Calculated properties

formula, symmetry, method, result
SrIr2S4, No. 227, r²SCAN, ρ_calc 6.66 g/cc; E_coh per atom 4.84 eV per atom
InBi, P4/nmm, r²SCAN, ρ_calc 8.50 g/cc; energy above the convex hull of competing phases 59 meV/atom; E_coh per atom 2.37 eV per atom; density of states at the Fermi level 0.25 per eV per atom
ordered Na0.75Li0.25, No. 223, r²SCAN, ρ_calc 0.94 g/cc; energy above the convex hull of competing phases 47 meV/atom; E_coh per atom 1.15 eV per atom; density of states at the Fermi level 0.47 per eV per atom
Cs3ScCl6, No. 14, r2SCAN+rVV10, ρ_calc 3.10 g/cc; energy above the convex hull of competing phases 36 meV/atom; E_coh per atom 3.90 eV per atom
NaV2O4, No. 62, r²SCAN, ρ_calc 4.50 g/cc; energy above the convex hull of competing phases -22 meV/atom; E_coh per atom 5.68 eV per atom; density of states at the Fermi level 0.30 per eV per atom
hexagonal ScRuSi, -, PBEsol, ρ_calc 6.40 g/cc; density of states at the Fermi level 0.29 per eV per atom
Ni2ScRuO6, No. 146, r2SCAN+U, ρ_calc 5.67 g/cc
NaMn4O5, No. 8, r2SCAN+U, ρ_calc 4.99 g/cc